Calculated properties

At the HSE level, Li2MoO4 (Fd-3m) shows a computed band gap E_g of 5.48 eV. According to r²SCAN, Pt7CoFe (No. 149) has a computed band gap E_g of 0.00 eV. At the r²SCAN level, Pt4Co2Cr (No. 12) shows a computed band gap E_g of 0.00 eV. According to r²SCAN, La4Si2PO8Cl (P21/m) has a computed band gap E_g of 2.39 eV. When SiC (P63mc) is measured, the band gap is 3.3 eV (2H, 298 K, indirect, approximate). At the GW (G₀W₀@r²SCAN) level, 2H-SiC (start: r²SCAN) shows a computed band gap E_g of 3.51 eV. According to r²SCAN, TaScO4 (No. 14) has a computed band gap E_g of 3.65 eV. According to HSE, BiSrO3 (No. 148) has a computed band gap E_g of 1.32 eV. According to HSE, Ga2CaO4 (No. 33) has a computed band gap E_g of 4.86 eV.